Calculated properties

We ran r²SCAN on an O atom (bonded to 1 Ga and 3 Zn; to 1 Ga and 2 Zn without the defect; 2.69 Å from the defect) at interstitial H (charge -1; as H on metal; nearest metals Ga at 1.6 Å, Zn at 1.8 Å, Ga at 2.9 Å, Ga at 3.2 Å and Zn at 3.2 Å) in a-GaZnO (Ga:Zn = 2:1) (remark: such values missed their lab check; a learned potential made the glass; usually not the lowest form at this charge; the sign means little, as η is near 1) and found that its ¹⁷O QCC (C_Q) is 3.56 MHz and its EFG tensor asymmetry is 0.92.
When SiH2I2 on fluorinated r-TiO2(110) with terminal and bridging F densities of 5.2 and 5.2 nm⁻² (coverage 0.87 per nm², reacted: split into SiHF2I (with F2 from the surface, unbound) and HI (unbound), 1 Si-H and 1 I-Si bonds opened and 1 I-H bond formed) is calculated with r²SCAN+rVV10 (remark: not checked against measurements; electrons probably enter the slab's conduction band, so it's sensitive to the cell and method; depends on the slab's thickness; the surface is metastable, as it has a lower form; other products may be lower), the reactive chemisorption energy, gas-phase reference (negative = exothermic) is -1.90 eV.
We ran HISS on fluorine interstitial close to the amorphous Al2O3/amorphous InGaZnO4 interface (a-InGaZnO4, 6.3 Å from interface 2, bonding 2 In (charge +1) / 2 In + 1 Zn (charge -1)) (remark: one site in one model; a metastable level in HSE06; involves a charge at which the stack's own anions bond to each other; the same calculation in HSE06 missed its lab check) and found that its (+1/0) charge transition level above the VBM of amorphous InGaZnO4 is 2.58 eV.
We ran DD-RSH-CAM on P on O's site in β-Ga2O3 [C2/m] (on the 4i site with 3 Ga neighbours at a mean 1.87 Å) (remark: this charge state isn't settled) and found that its nearest-neighbour P–O distance, charge state +7 is 1.52 Å, its off-center displacement of P (charge state +7) is 2.59 Å and its off-center displacement of P (charge state +5) is 1.69 Å.
We ran r²SCAN on polar orthorhombic (Pca21) HfO2 with La on 12.5% of the cation sites and compensating vacancies on 3.12% of the O sites, with the dopants filling adjacent cation planes in turn, normal to the polar phase's b axis (stress-free, Hf28La4O62 cell, single domain, axis 1 the long one and 3 along the polarization as counted from fluorite) (remark: not checked against measurements) and found that its e33 piezoelectric coefficient is -1.46 C/m², its e31 piezoelectric coefficient is -1.80 C/m², its e32 piezoelectric coefficient is -1.59 C/m², its e15 piezoelectric coefficient is -0.33 C/m² and its e24 piezoelectric coefficient is 0.39 C/m².
When SiHCl2 adsorbate on the Si-terminated (111) surface of CoSi2 precovered with 3.4 C₂H₅C₅H₄ per nm² (surface cell area 1.49 nm²) is calculated with rev-vdW-DF2 (remark: this method missed its lab check on clean surfaces; the layer has a lower arrangement that the search missed), the formation energy taking HCl(g), SiH4(g) and H2(g) as reference states is -2.28 eV.
When the reaction Ta-N + HBr → Ta-Br + H-N of one molecule with one Ta-N bond in amorphous Ta3N5 (at one 2.12 Å bond picked as typical, with the attacked Ta bonded to 6 N, and the leaving N to 4 Ta at angles of 88°, 99° and 171° to the bond) is calculated with r²SCAN+rVV10 (remark: this method missed its lab check on reaction energies; a learned potential made the glass; other bonds change too; the search is unsure in glasses with a metal), the overall reaction energy from the free gas molecule and guest-free glass to the product (negative if downhill) is 2.16 eV.
When the gas-phase dissociative ionization e⁻ + Hf(NMe2)2(OH)2 → Hf(NMe2)(OH)2 + NMe2⁺ (rearranged) + 2 e⁻ is calculated with B2GP-PLYP-D3(BJ)//ωB97X-D3(BJ) (remark: not checked against measurements), the reaction threshold energy from thermochemistry at 0 K is 9.77 eV.
When AlSb (F-43m) with Ge on 1.56% of the Al sites (2.7×10²⁰ cm⁻³) (periodic array of neutral dopants, at the undoped r2SCAN+rVV10 lattice, no spin-orbit coupling) is calculated with r²SCAN (remark: not checked against measurements), the computed energy gap change due to doping, between the band edges of host character is 0.017 eV.
We ran HSE06 ΔSCF on r²SCAN+rVV10 geometries on a Si atom (bonded to 2 H and 2 N, and to Si of the surface) of intact adsorbed SiH2(NEt2)2 on clean Si(100)-p(2×2) surface with asymmetric dimers (coverage 0.42 × 10¹⁴ cm⁻²) (remark: not checked against measurements; partly dissociated, with a bond stretched by over 18%; at best metastable, as a reacted form is lower) and found that its Si 2p3/2 XPS binding-energy shift referenced to Si bonded to 2 H and 2 N in gaseous H2Si[N(C2H5)2]2 is -0.67 eV.
We ran r²SCAN-D4//ωB97X-D3(BJ) on the gas-phase ligand exchange SiHCl3 + Ga(CH3)3 → SiCl3CH3 + GaH(CH3)2 (remark: not checked against measurements) and found that its molar reaction enthalpy Δ_rH at T = 298 K is -31.5 kJ/mol.
When thermal ALD of CuAl2 on Al/Cu-terminated θ-CuAl2(101) from Cu(hfac)(cod), then Al(C2H5)3 (doses: 10 Pa for 2 s then 100 Pa for 10 s, with 5 s purges, cod: 1,5-cyclooctadiene, hfac: hexafluoroacetylacetonate) is calculated with a mean-field microkinetic model on optB88-vdW//rev-vdW-DF2 (worse than guessing on published processes) (remark: this model missed its lab check; the precursor already loosens a ligand as it lands; the model has no sink for the precursor's carbon, so any that stays limits growth; saturation is unsure, as dense layers rebuild the surface; no growth of CuAl2, with solid AlF3 favoured; that may be false, as this functional puts deposition too far uphill), the net GPC (Al, 100 °C) is 0.00 atoms/nm² and the net GPC (Cu, 100 °C) is 0.00 atoms/nm².
We ran ωB97X-D3(BJ) on the ZnCl2 + SiH2I2 → ZnClI + SiH2ClI ligand-exchange transition state in the gas phase (singlet pathway) and found that its incipient Si–Cl bond distance is 2.33 Å and its Mayer bond order of the incipient Si···Cl bond is 0.68.
When solid Ru(C17H29)(C13H19) (C17H29 has SMILES CC(C)(C)c1cc(C(C)(C)C)[c-](C(C)(C)C)c1, C13H19 has SMILES C=C(C)[CH-]C1=CCC2CC1C2(C)C) (hypothetical molecular crystal, packing as in the Fe analogue, space group P212121, 4 formula units per primitive cell) is calculated with rev-vdW-DF2 (remark: this method missed its lab check on differences between like compounds; this functional's sublimation energies depend on the pseudopotentials), the magnitude of the static lattice energy (vibrations neglected) is 142.3 kJ/mol, the sublimation enthalpy at 298 K, estimated as the static lattice energy magnitude minus 2RT is 137.3 kJ/mol, the energy required to separate the crystal into isolated molecules frozen at their crystal geometry is 145.4 kJ/mol and the conformational energy change from the in-crystal to the relaxed gas-phase geometry is -3.2 kJ/mol.
When a free-standing (111) film of 6 cation layers cut from polar orthorhombic (Pca21) HfO2 (polar axis c, with 1 × (OH⁻ added on the positive face and H⁺ added on the negative face), doped with 1 Al for Hf and 1 interstitial H per 45 Å² cell, dopants in the middle layers) is calculated with r²SCAN+rVV10 (remark: not checked against measurements), the mean effective coordination number (ECoN) of Al is 5.8, the average bond length around aluminum is 1.942 Å, the mean Bader charge q_B of aluminum is 2.52 e, the minimum Al–H distance is 2.16 Å and the average change in host bond vectors far from the dopant sites is 0.02 Å.
We ran rev-vdW-DF2//r²SCAN+rVV10 on the ligand transfer O* + SOCl2 → O-SOCl* + Cl*, which hands Cl to a top Sc atom (originally bonded to 5 O) on bare bixbyite-type Sc2O3(111) (1.67 nm² surface cell) (remark: not checked against measurements; the ligand ends on another atom) and found that its E_a from the adsorbed state is 0.60 eV, its relative energy of the transition state, with the separated reactants as zero is -0.27 eV and its barrier height for the reverse reaction is 2.50 eV.
We ran r²SCAN+rVV10 on ZrO2:N,Cl in the polar Pca21 orthorhombic phase, 3.12% N and 3.12% Cl anion-site substitution (no external stress, supercell composition Zr32O60N2Cl2) (remark: not checked against measurements) and found that its VRH bulk modulus is 201 GPa and its shear modulus G (VRH) is 103 GPa.
We ran r²SCAN with semicore states on an O atom (bonded to 1 In and 3 Zn at 1.94 to 2.23 Å) in a-InZnO (In:Zn = 1:5) (non-defective cell, melt-quench realization 3) (remark: such values missed their lab check; a learned potential made the glass) and found that its ¹⁷O QCC (C_Q) is -2.39 MHz.
When gaseous V(NtBu)F3⁻ (doublet, anion of: (tert-butylimido)trifluorovanadium) is calculated with ωB97X-D3(BJ), the lowest Hirshfeld atomic spin density among the F atoms is 0.01 and the max. Hirshfeld spin on any one F atom is 0.04.
When an O atom (bonded to 3 In and 1 Ga; 3.70 Å from the defect) at interstitial H (charge +1; as a hydroxyl; nearest metals Ga at 2.5 Å, In at 2.5 Å, Ga at 2.7 Å, In at 2.7 Å and Ga at 3.0 Å) in amorphous In-Ga oxide (In:Ga = 3:1) is calculated with LAK on r²SCAN geometries (remark: such values missed their lab check; a learned potential made the glass; includes a lasting rearrangement of the glass), the ¹⁷O QCC (C_Q) is 2.73 MHz.
We ran optB88-vdW//rev-vdW-DF2 on atomic F adsorbed on Al-terminated RuAl(100) precovered with 14.9 F per nm² (surface cell area 1.07 nm²) (remark: the same calculation in rev-vdW-DF2 missed its lab check on clean surfaces; the surface itself rearranges; the layer rearranges into a higher form than its reference, and a lower one may exist) and found that its adsorption energy (negative values indicate binding) is -4.84 eV and its coverage-induced change in adsorption energy from the clean surface (positive if weaker) is 1.13 eV.
We ran HISS on interstitially incorporated O close to where the SiO2 film meets the Si(001) substrate in model 2 (2.4 Å into the Si from interface 1, bonded to 2 Si at charge 0, Fermi level at the VBM of Si, against O2 molecules) (remark: one site in one model; not checked against measurements) and found that its defect formation energy in charge state 0 is -3.16 eV.
We ran HSE06 on interstitial H neighboring a C dopant on an O site (H_i–C_O) in HfZrO4 [Pc] (on the O sublattice with 2 Hf and 2 Zr neighbours, average bond length 2.19 Å, total magnetization 1 μB for q = 0 and 0 μB for q = -1, in a metastable structure at q = 0) (remark: one charge is never the lowest (negative U); the host also self-traps holes; such energies were too low in their lab check) and found that its classical (Franck-Condon) emission energy for radiative hole capture at charge -1 is 1.44 eV and its vertical photoionization energy for hole emission from charge state 0 is 3.57 eV.
When a Ga atom (bonded to 5 O; 3.60 Å from the defect) at an O vacancy (charge 0; the missing O was bonded to 2 In and 2 Ga; nearest metals Ga at 1.6 Å, Ga at 1.7 Å, In at 2.6 Å, In at 2.8 Å and Ga at 3.4 Å) in a-InGaO (In:Ga = 2:1) is calculated with LAK on r²SCAN geometries (remark: such values missed their lab check; a learned potential made the glass; includes a lasting rearrangement of the glass), the ⁷¹Ga quadrupolar coupling constant C_Q is 14.8 MHz.
We ran HISS on interstitial K near the interface of HfO2/SiO2 on Si(001) (model 2) (3.2 Å into the amorphous SiO2 from interface 4, the lower (001) face of Si against SiO2, bonded to 5 O at charge +1) (remark: one site in one model; shallow levels aren't counted) and found that its stable defect charge state q from VBM to CBM of Si is 1 e.
We ran RPBE on rescaled rev-vdW-DF2 geometries on interstitial H in the subsurface of Al-terminated Al3Ti(110) (weakest-bound H at 10.0 atoms/nm² (7/cell), most stable site at 2.15–5 Å depth, others still adsorbed) (remark: the same calculation in rev-vdW-DF2 missed its lab check on pure metals) and found that its energy with respect to surface-adsorbed H is 0.36 eV.
We ran HSE06-D3(BJ)//r²SCAN+rVV10 on the reaction SiCl4(g) → SiCl3* + Cl* (dissociative adsorption; SiCl3 goes to the Ge rest atom and Cl to the Ge adatom) at an adatom and the nearest rest atom (bare Ge and bare Ge) on clean Ge(111)-2×2 adatom surface (1.66 nm² surface cell) (remark: not checked against measurements) and found that its adsorption energy before reaction (negative if bound) is -0.67 eV and its E(product) − E(separated reactants) is -1.61 eV.
When an In atom (bonded to 6 O at 2.12 to 2.32 Å) in non-crystalline In–Ga–Zn oxide with [In]:[Ga]:[Zn] = 3:1:1 (non-defective cell, melt-quench realization 5) is calculated with r²SCAN with semicore states (remark: such values missed their lab check, which had only other elements; a learned potential made the glass), the ¹¹⁵In quadrupole coupling C_Q (eQV_zz/h) is 135 MHz.
When the reaction Ru(dmbd)(CO)3* → Ru(dmbd)(CO)2* + CO* on Ru(10-15) precovered with 5.9 NH per nm² (1.69 nm² cell, dmbd: 2,3-dimethylbutadiene) is calculated with harmonic transition-state theory on r²SCAN+rVV10//rev-vdW-DF2 (remark: the same calculation in rev-vdW-DF2 missed its lab check on clean surfaces' barriers; the layer rearranges into a higher form than its reference, and a lower one may exist; an adsorbed state may be short-lived; the barrier may be far too high, as the path may not begin at the reactant's lowest pose; the search may have missed a lower arrangement of the layer; the barrier may be far too high, as the top wasn't joined to the reactant; no saddle, as the path falls straight to the products; may be too fast, as any rise to the separated fragments isn't counted), the log10 of the rate constant of the forward reaction in s⁻¹ at 200 °C is 7.4, the log10 of the rate constant of the forward reaction in s⁻¹ at 300 °C is 8.5 and the log10 of the rate constant of the forward reaction in s⁻¹ at 400 °C is 9.3.
When the gas-phase dissociative ionization e⁻ + SiCl(NMe2)2 → SiCl(NMe2) + NMe2⁺ (rearranged) + 2 e⁻ is calculated with r²SCAN-D4//ωB97X-D3(BJ) (remark: not checked against measurements), the reaction threshold energy from thermochemistry at 0 K is 7.96 eV.
We ran rev-vdW-DF2 on the reaction Co(tmeda)Cl2(g) + 2/3 NH3(g) → Co(s) + CH3N(CH3)CHCHN(CH3)CH3(g) + H2(g) + 1/3 N2(g) + 2 HCl(g) (tmeda: tetramethylethylenediamine) (remark: this method missed its lab check, putting depositions too far uphill) and found that its electronic energy change of the reaction, ΔE is 2.21 eV, its free energy of reaction, ΔG_r, at 200 °C and a partial pressure of 1 bar for each gas is -0.03 eV, its free energy of reaction, ΔG_r, at 300 °C and a partial pressure of 1 bar for each gas is -0.40 eV and its free energy of reaction, ΔG_r, at 400 °C and a partial pressure of 1 bar for each gas is -0.76 eV.
When a C atom (bonded to H, O and 2 C) of intact adsorbed AlMe2(OiPr) on bare MgO(100) (coverage 0.71 per nm²) is calculated with HSE06 ΔSCF on r²SCAN+rVV10 geometries (remark: not checked against measurements), the C 1s CLS (zero at C attached to H, O and 2 C in gas-phase Me2AlOiPr) is -0.96 eV.